- Sr4SSe3 (Cmmm): WC hole eff. mass (directional harmonic avg.) 0.435 m0
- TiSi3C4 (P3m1, trigonal): TM hole eff. mass (directional harmonic avg.) 0.734 m0